Q: What does DFT-r2SCAN give for NiAs-type SnCu?
A: The ΔEf is 0.01 eV atom⁻¹.

Q: What does DFT-PBE give for Co₃PdSi₄ (space group R3)?
A: The average volume per atom is 11.7 Å³ per atom.